DFT results

VGe2 in P6222, no. 180; HSE06 (remark: doubtful: it includes the strain energy of another functional's geometry); ΔEf -0.18 eV atom⁻¹
Ag2Te2S in C2/m, no. 12; PET-OMAD-S (machine-learned potential); ΔEf 0.04 eV atom⁻¹
CaSn2Br6 in C2/m; LDA (remark: doubtful: it includes the strain energy of another functional's geometry); ΔEf -1.45 eV atom⁻¹
Bi8PbInAl2Sr4 in Pmm2, no. 25; r2SCAN; ΔEf -0.40 eV atom⁻¹
Sn4AuPd6Cu in P-3m1, no. 164; MACE-MPA-0 (machine-learned potential); ΔEf -0.41 eV atom⁻¹
SrBa2Cl6 in P-62m, no. 189; SCAN; ΔEf -2.92 eV atom⁻¹
Al5Mn2V in I4/mmm, no. 139; PBEsol; ΔEf -0.24 eV atom⁻¹
Lu4YLa3O12 in Pm, no. 6; WC (remark: doubtful: it includes the strain energy of another functional's geometry); ΔEf -3.65 eV atom⁻¹
Ga5P2Sb3 in R3m; PET-OMAD-S (machine-learned potential); ΔEf -0.17 eV atom⁻¹
Pb6STe5 in C2/m, no. 12; r2SCAN; ΔEf -0.52 eV atom⁻¹
Sn3Ge2C3 in R3m, no. 160; MACE-MPA-0 (machine-learned potential); ΔEf 0.65 eV atom⁻¹
Fe2NiP in I-4; r2SCAN; ΔEf -0.32 eV atom⁻¹
Al3GaCo3 in R-3m, no. 166; PBEsol; ΔEf -0.43 eV atom⁻¹
ordered Sb3Te0.5Se1.5 in Pm, no. 6; PET-MAD-S 1.6 (machine-learned potential); ΔEf -0.12 eV atom⁻¹
ordered Ba2NBr0.25Cl0.25I0.5 in P2/m, no. 10; HSE06; ΔEf -1.27 eV atom⁻¹
Al5PtRh4 in P4/mmm, no. 123; PBEsol; ΔEf -1.05 eV atom⁻¹
Ir3Ti2Ca in P4/mmm, no. 123; HSE06 (remark: doubtful: it includes the strain energy of another functional's geometry); ΔEf -0.87 eV atom⁻¹
Ni5FeMnCr in Immm, no. 71; LDA (remark: doubtful: it includes the strain energy of another functional's geometry); ΔEf 0.01 eV atom⁻¹
AuCs3Ge4 in Pmmn, no. 59; r2SCAN; ΔEf -0.35 eV atom⁻¹
Nb2PdSe6 in C2/m, no. 12; r2SCAN (remark: doubtful: it includes the strain energy of another functional's geometry); ΔEf -0.81 eV atom⁻¹
Au2ThK2Te4 in C2/m, no. 12; PET-OMat-S (machine-learned potential); ΔEf -0.89 eV atom⁻¹
HfIn2SiO7 in Cm, no. 8; MACE-MPA-0 (machine-learned potential); ΔEf -2.54 eV atom⁻¹
Cu2Ca3O4Br2 in I4/mmm, no. 139, isolated sheet, 1-layer slab; r2SCAN+D3(BJ)-ATM; ΔEf -2.17 eV atom⁻¹
ordered Ba0.5Sr0.5O in Cmmm, no. 65; AM05; ΔEf -2.63 eV atom⁻¹
ordered Hf0.5Zr0.5O in P321, no. 150; HSE06; ΔEf -2.72 eV atom⁻¹
ScNa2O6I in R-3, no. 148; PBEsol; ΔEf -1.75 eV atom⁻¹
In2Mg in Cm, no. 8; r2SCAN; ΔEf -0.05 eV atom⁻¹
Ni3Co8Ir in P3m1, no. 156; r2SCAN; ΔEf 0.03 eV atom⁻¹
Tl3Cs2Cl5 in C2/m, no. 12; MACE-MPA-0 (machine-learned potential); ΔEf -1.49 eV atom⁻¹
Sn2Si5C in Cm; r2SCAN+SOC (remark: doubtful: it includes the strain energy of another functional's geometry); ΔEf 0.22 eV atom⁻¹
Cu6La2Sr in P6/mmm, no. 191; r2SCAN+SOC (remark: doubtful: it includes the strain energy of another functional's geometry); ΔEf -0.13 eV atom⁻¹
TiHf2S2Se4 in C2/m, no. 12; r2SCAN+SOC (remark: doubtful: it includes the strain energy of another functional's geometry); ΔEf -1.55 eV atom⁻¹